Simulation summary

## monoclinic CaAlH₅ (calcium aluminum pentahydride) [P2₁/c], calculated at 300 K
r2SCAN meta-GGA results
wavenumber below which vibrational modes carry 50% of the heat current: 82 cm^-1
wavenumber below which vibrational modes carry 90% of the heat current: 154 cm^-1

## tetragonal GeS₂ (germanium(IV) sulfide) [P4₂/nmc], calculated at 300 K
r²SCAN+rVV10 results
wavenumber below which vibrational modes carry 50% of the heat current: 78 cm^-1
wavenumber below which vibrational modes carry 90% of the heat current: 148 cm^-1

## Sr3Rh2O6 [R-3c], at 600 K
r2SCAN meta-GGA results
wavenumber below which vibrational modes carry 50% of the heat current: 69 cm^-1
wavenumber below which vibrational modes carry 90% of the heat current: 208 cm^-1

## rhombohedral BiFe₂InO₆ [R3], calculated at 300 K
r²SCAN+U results
wavenumber below which vibrational modes carry 50% of the heat current: 44 cm^-1
wavenumber below which vibrational modes carry 90% of the heat current: 138 cm^-1